Q: What does MACE-MPA-0 (machine-learned potential) give for TaO2 (space group Pbca)?
A: The relative energy E_rel (reference: I41/a structure) is 42.27 meV per atom.

Task: estimate the PBE result for HfZrO4 (space group R-3m) (remark: doubtful: it includes the strain energy of another functional's geometry).
Answer: relative energy E_rel (reference: I41/a structure) 34.80 meV per atom